- the aqueous cleavage of the Ge-H bond of Ge(SiH3)3-H (a cluster model of SiGe) by F⁻ with NH4⁺, 3 further explicit waters, etchant at 1 mol/L, its parts already together, direct path with no adduct: r2SCAN-D4/SMD//B3LYP-D4 (remark: this method missed its lab check; ωB97M-V's barriers for Ge and SiGe are far above those from measured etch rates) Gibbs energy barrier at 25 °C (largest rise from the reactants or any minimum reached first) 138.4 kJ/mol, log10 of the Eyring rate per bond in s⁻¹ (25 °C, 1 mol/L of preassociated etchant) -11.5
- the aqueous oxidation of the Ge-Si bond of Ge(SiH3)F2-SiH3 (a cluster model of SiGe) by HO2⁻, 3 further explicit waters, etchant at 1 mol/L, multistep oxidation: r2SCAN-D4/SMD//B3LYP-D4 (remark: this method missed its lab check; rough, as its top isn't a saddle; ωB97M-V's barriers for Ge and SiGe are far above those from measured etch rates) Gibbs energy barrier at 25 °C (largest rise from the reactants or any minimum reached first, even off the path) 56.7 kJ/mol, log10 of the Eyring rate per bond in s⁻¹ (25 °C, 1 mol/L of etchant) 2.9
- the aqueous cleavage of the Si-N bond of Si(OSiH3)2(NH2)-NHSiH3 (a cluster model of silicon oxynitride) by H2F3⁻, 3 further explicit waters, etchant at 1 mol/L, an alternative to the lowest path found, associative path: ωB97M-V/SMD//B3LYP-D4 (remark: this method missed its lab check; ωB97M-V's Si-N barriers are far below those from measured etch rates) Gibbs energy barrier at 25 °C (largest rise from the reactants or any minimum reached first) 50.1 kJ/mol
- Mo–N bond cleavage in MoO2(OH)-NHMoO2OH (a cluster model of an oxidized molybdenum nitride surface) by HF2⁻ in aqueous solution, 3 additional explicit water molecules, 1 M etchant, alternative to the lowest pathway found, incoming group binds to the metal first: r2SCAN-D4/SMD//B3LYP-D4 (remark: this method missed its lab check; the metal has fewer neighbors than in many solids, so may react far more easily than its film; the metal may hold too few waters; ωB97M-V's barriers on metals are below measured ones; forms with a further bridge, which can be much lower, were left out) Gibbs energy barrier at 25 °C (largest rise from the reactants or any minimum reached first) 23.7 kJ/mol
- the aqueous oxidation of the Si-Si bond of Si(OH)3-SiH2BH3⁻ (a cluster model of boron-doped silicon) by H2O2, 3 further explicit waters, etchant at 1 mol/L, one-step oxidation: PBE0-D3(BJ)/SMD//B3LYP-D4 (remark: this method missed its lab check) Gibbs energy barrier at 25 °C (largest rise from the reactants or any minimum reached first) 107.7 kJ/mol, log10 of the Eyring rate per bond in s⁻¹ (25 °C, 1 mol/L of etchant) -6.1
- Zr–N bond cleavage in Zr(OH)3-NHZr(OH)3 (a cluster model of an oxidized zirconium nitride surface) by OH⁻ in aqueous solution, 3 extra explicit H2O, [etchant] = 1 M, hydrolysis pathway: ωB97M-V/SMD//B3LYP-D4 (remark: this method missed its lab check; the metal has fewer neighbors than in many solids, so may react far more easily than its film; the metal may hold too few waters; ωB97M-V's barriers on metals are below measured ones; forms with a further bridge, which can be much lower, were left out) Gibbs energy barrier at 25 °C (largest rise from the reactants or any minimum reached first) 57.8 kJ/mol, log10 of the Eyring rate per bond in s⁻¹ (25 °C, 1 mol/L of etchant) 2.7
- breaking of the silicon-silicon bond in Si(OH)3-SiF3 (a molecular model of silicon) by the F⁻ ion in water, 3 extra explicit H2O, [etchant] = 1 M, associative pathway: ωB97M-V/C-PCM//B3LYP-D4 (remark: this method missed its lab check) Gibbs energy barrier at 25 °C (largest rise from the reactants or any minimum reached first) 22.0 kJ/mol, log10 of the Eyring rate per bond in s⁻¹ (25 °C, 1 mol/L of etchant) 8.9
- aqueous cleavage of the Si-O bond of Si-OH at a corner of the cube Si8O12, whose other corners bear H (a cluster model of SiO2) by water, alt. to lowest path found, associative mechanism, pure H₂O, 3 additional explicit H₂O: LC-ωPBE-D3(BJ)/SMD//B3LYP-D4 (remark: this method missed its lab check) Gibbs energy barrier at 25 °C (largest rise from the reactants or any minimum reached first) 93.1 kJ/mol
- Si-C scission of SiF3-C6H5 by F⁻ in water, modelling a low-k film before or after plasma exposure, 3 extra explicit H2O, [etchant] = 1 M, associative pathway: LC-ωPBE-D3(BJ)/SMD//B3LYP-D4 (remark: this method missed its lab check) Gibbs energy barrier at 25 °C (largest rise from the reactants or any minimum reached first) 119.4 kJ/mol, log10 of the Eyring rate per bond in s⁻¹ (25 °C, 1 mol/L of etchant) -8.1
- aqueous cleavage of the Ge-S bond of Ge(OH)3-SGeH3 (a cluster model of sulfur-passivated germanium) by HF, 3 extra explicit H2O, [etchant] = 1 M, associative pathway: ωB97M-V/SMD//B3LYP-D4 (remark: this method missed its lab check) Gibbs energy barrier at 25 °C (largest rise from the reactants or any minimum reached first) 70.2 kJ/mol, log10 of the Eyring rate per bond in s⁻¹ (25 °C, 1 mol/L of etchant) 0.5, log10 of the second-order Eyring rate constant per bond in L mol⁻¹ s⁻¹ (25 °C, dilute limit) 0.5
- aqueous cleavage of the Si-C bond of SiH-CH2 at a corner of the cage Si4(CH2)6, whose other corners bear H (a cluster model of SiC) by acid hydrolysis with H3O⁺, extra explicit H2O: 3, etchant: 1 mol/L, mechanism: dissociative: LC-ωPBE-D3(BJ)/SMD//B3LYP-D4 (remark: this method missed its lab check; probably too high, as the hydronium must stay beside the bond) Gibbs energy barrier at 25 °C (largest rise from the reactants or any minimum reached first) 179.6 kJ/mol, log10 of the Eyring rate per bond in s⁻¹ (25 °C, 1 mol/L of etchant) -18.7
- aqueous cleavage of the Si-O bond of Si(OH)2-O in the ring Si(OH)2O(SiH2O)4 (a cluster model of SiO2) by HO2⁻ (keeping its O-O bond), 3 extra explicit H2O, [etchant] = 1 M, associative pathway: PBE0-D3(BJ)/SMD//B3LYP-D4 (remark: this method missed its lab check) Gibbs energy barrier at 25 °C (largest rise from the reactants or any minimum reached first) 60.0 kJ/mol, log10 of the Eyring rate per bond in s⁻¹ (25 °C, 1 mol/L of etchant) 2.3
- Si-H bond oxidation by H2O2 together with HCl in water, with the Si(SiH3)2(OH)-H cluster representing silicon, multi-step oxidation pathway, 3 extra explicit waters, 1 mol L⁻¹ pre-associated etchant: PBE0-D3(BJ)/SMD//B3LYP-D4 (remark: this method missed its lab check) Gibbs energy barrier at 25 °C (largest rise from the reactants or any minimum reached first) 96.0 kJ/mol, log10 of the Eyring rate per bond in s⁻¹ (25 °C, 1 mol/L of preassociated etchant) -4.0
- aqueous cleavage of the Si-O bond of Si(C(CH3)3)(OH)2-OSiH3 (a cluster model of a low-k film or a silane's monolayer) by water (helped by H3PO4), 3 extra explicit H2O, [etchant] = 1 M, associative pathway: LC-ωPBE-D3(BJ)/SMD//B3LYP-D4 (remark: this method missed its lab check) Gibbs energy barrier at 25 °C (largest rise from the reactants or any minimum reached first) 116.4 kJ/mol, log10 of the Eyring rate per bond in s⁻¹ (25 °C, 1 mol/L of etchant) -7.6
- aqueous HO2⁻ etch step that breaks the Si-N bond of the SiCN model cluster Si(CH3)2(NH2)-NHSiH3 but not the etchant's O-O bond, 3 additional explicit H₂O, etchant at 1 mol L⁻¹, alternative pathway (associative) rather than the lowest found: r2SCAN-D4/SMD//B3LYP-D4 (remark: this method missed its lab check; ωB97M-V's Si-N barriers are far below those from measured etch rates) Gibbs energy barrier at 25 °C (largest rise from the reactants or any minimum reached first) 71.9 kJ/mol
- Si–C bond cleavage by H3PO4 in the low-k organosilicate cluster model Si(OH)F2-CH3 in aqueous solution, 3 extra explicit H2O, [etchant] = 1 M, associative pathway: LC-ωPBE-D3(BJ)/SMD//B3LYP-D4 (remark: this method missed its lab check) Gibbs energy barrier at 25 °C (largest rise from the reactants or any minimum reached first) 164.3 kJ/mol, log10 of the Eyring rate per bond in s⁻¹ (25 °C, 1 mol/L of etchant) -16.0
- aqueous-phase H2F3⁻ attack cleaving the Si–O linkage of a Si(OH)3-OAs(OH)2 cluster representing arsenic-doped oxide, 3 extra explicit H2O, [etchant] = 1 M, associative pathway: PBE0-D3(BJ)/SMD//B3LYP-D4 (remark: this method missed its lab check) Gibbs energy barrier at 25 °C (largest rise from the reactants or any minimum reached first) 54.2 kJ/mol, log10 of the Eyring rate per bond in s⁻¹ (25 °C, 1 mol/L of etchant) 3.3
- the aqueous cleavage of the Si-N bond of SiF3-N(CH3)SiH3 (a cluster model of SiCN) by water, 3 further explicit waters, in pure water, associative path: ωB97M-V/SMD//B3LYP-D4 (remark: this method missed its lab check; ωB97M-V's Si-N barriers are far below those from measured etch rates) Gibbs energy barrier at 25 °C (largest rise from the reactants or any minimum reached first) 40.9 kJ/mol, log10 of the Eyring rate per bond in s⁻¹ (25 °C, in pure water) 5.6
- aqueous-phase H2O2 oxidation of the Si(OH)3-Si(SiH3)3 cluster model of Si at its Si-Si bond, stepwise oxidation mechanism, 3 additional explicit waters, etchant concentration 1 mol/L: ωB97M-V/SMD//B3LYP-D4 (remark: this method missed its lab check) Gibbs energy barrier at 25 °C (largest rise from the reactants or any minimum reached first) 93.2 kJ/mol, log10 of the Eyring rate per bond in s⁻¹ (25 °C, 1 mol/L of etchant) -3.5, log10 of the second-order Eyring rate constant per bond in L mol⁻¹ s⁻¹ (25 °C, dilute limit) -3.5
- splitting of Si(OSiH3)(OH)2-OSiH3 (SiO2 model cluster) at the Si–O bond by H2O2 (its O–O bond remaining unbroken) under aqueous conditions, 3 additional explicit H₂O, etchant at 1 mol L⁻¹, alternative pathway (associative) rather than the lowest found: ωB97M-V/SMD//B3LYP-D4 (remark: this method missed its lab check) Gibbs energy barrier at 25 °C (largest rise from the reactants or any minimum reached first) 85.3 kJ/mol
- cleavage of the Zn–S bond by HCl in water for the Zn(OH)(H2O)2-SH cluster model of ZnS, 3 extra explicit H2O, [preassociated etchant] = 1 M, via initial coordination of the entering group to the metal: r2SCAN-D4/SMD//B3LYP-D4 (remark: this method missed its lab check; the metal has fewer neighbors than in many solids, so may react far more easily than its film; the metal may hold too few waters; ωB97M-V's barriers on metals are below measured ones) Gibbs energy barrier at 25 °C (largest rise from the reactants or any minimum reached first) 63.4 kJ/mol, log10 of the Eyring rate per bond in s⁻¹ (25 °C, 1 mol/L of preassociated etchant) 1.7
- aqueous cleavage of the Ge-O bond of GeH2(GeH3)-OH (a cluster model of germanium) by water, model with 3 extra explicit waters, reacting associatively in pure water: ωB97M-V/C-PCM//B3LYP-D4 (remark: this method missed its lab check) Gibbs energy barrier at 25 °C (largest rise from the reactants or any minimum reached first) 108.5 kJ/mol, log10 of the Eyring rate per bond in s⁻¹ (25 °C, in pure water) -6.2
- the aqueous cleavage of the Si-Si bond of SiF3-SiH2OH (a cluster model of silicon) by water, 3 further explicit waters, in pure water, an alternative to the lowest path found, associative path: r2SCAN-D4/SMD//B3LYP-D4 (remark: this method missed its lab check) Gibbs energy barrier at 25 °C (largest rise from the reactants or any minimum reached first) 82.6 kJ/mol
- cleavage of the Ga–N bond by HCl in water for the Ga(OH)F(H2O)-NHGa(OH)2(H2O) cluster model of GaN, 3 extra explicit H2O, [preassociated etchant] = 1 M, via initial coordination of the entering group to the metal: PBE0-D3(BJ)/SMD//B3LYP-D4 (remark: this method missed its lab check; the metal has fewer neighbors than in many solids, so may react far more easily than its film; the metal may hold too few waters; ωB97M-V's barriers on metals are below measured ones; forms with a further bridge, which can be much lower, were left out) Gibbs energy barrier at 25 °C (largest rise from the reactants or any minimum reached first) 60.3 kJ/mol, log10 of the Eyring rate per bond in s⁻¹ (25 °C, 1 mol/L of preassociated etchant) 2.2